## La4Mg (space group I4/m)
DFT (PBEsol) results
Allen–Dynes logarithmic average frequency: 6.7 meV
λL (clean limit): 82 nm
clean-limit coherence length: 25 nm
relative width of the superconducting gap distribution on the Fermi surface: 16 %
λ × mean-squared phonon energy: 76 meV²

## Nb2BN (space group Cmcm)
DFT (PBEsol) results
Allen–Dynes logarithmic average frequency: 26.5 meV
λL (clean limit): 49 nm
clean-limit coherence length: 316 nm
relative width of the superconducting gap distribution on the Fermi surface: 265 %
λ × mean-squared phonon energy: 682 meV²

## ThSi2-type YSi2 (space group I41/amd)
DFT (PBEsol) results
Allen–Dynes logarithmic average frequency: 16.0 meV
λL (clean limit): 46 nm
clean-limit coherence length: 147 nm
relative width of the superconducting gap distribution on the Fermi surface: 24 %
λ × mean-squared phonon energy: 411 meV²

## InTi3N2 (space group P6_3/mmc)
DFT (PBEsol) results
Allen–Dynes logarithmic average frequency: 34.4 meV
λL (clean limit): 85 nm
clean-limit coherence length: 73 nm
relative width of the superconducting gap distribution on the Fermi surface: 54 %
λ × mean-squared phonon energy: 978 meV²

## Zr6PdZn (space group I4/mmm)
DFT (PBEsol) results
Allen–Dynes logarithmic average frequency: 8.7 meV
λL (clean limit): 81 nm
clean-limit coherence length: 505 nm
λ × mean-squared phonon energy: 85 meV²

## ScHfSn (space group P6_3/mmc)
DFT (PBEsol) results
Allen–Dynes logarithmic average frequency: 12.6 meV
λL (clean limit): 63 nm
clean-limit coherence length: 79 nm
relative width of the superconducting gap distribution on the Fermi surface: 39 %
λ × mean-squared phonon energy: 159 meV²

## CaZrAs2 (space group R-3m)
DFT (PBEsol) results
Allen–Dynes logarithmic average frequency: 18.9 meV
λ × mean-squared phonon energy: 82 meV²

## La3ZnO (space group Imma)
DFT (PBEsol) results
Allen–Dynes logarithmic average frequency: 8.4 meV
λL (clean limit): 80 nm
clean-limit coherence length: 711 nm
λ × mean-squared phonon energy: 96 meV²

## La4Cu (space group I4/m)
DFT (PBEsol) results
Allen–Dynes logarithmic average frequency: 6.5 meV
λL (clean limit): 88 nm
clean-limit coherence length: 23 nm
relative width of the superconducting gap distribution on the Fermi surface: 23 %
λ × mean-squared phonon energy: 74 meV²

## ZrNbC2 (space group R-3m)
DFT (PBEsol) results
Allen–Dynes logarithmic average frequency: 36.0 meV
λL (clean limit): 44 nm
clean-limit coherence length: 162 nm
relative width of the superconducting gap distribution on the Fermi surface: 29 %
λ × mean-squared phonon energy: 1238 meV²

## D019 Mg0.25Cd0.75 (space group P6_3/mmc)
DFT (PBEsol) results
Allen–Dynes logarithmic average frequency: 9.1 meV
λ × mean-squared phonon energy: 60 meV²

## Sc3SiSe2 (space group Immm), spin-orbit: if heavy
r2SCAN meta-GGA results
Allen–Dynes logarithmic average frequency: 22.7 meV
r2SCAN λ⟨ω²⟩ with spin-orbit correction where applied: 150 meV²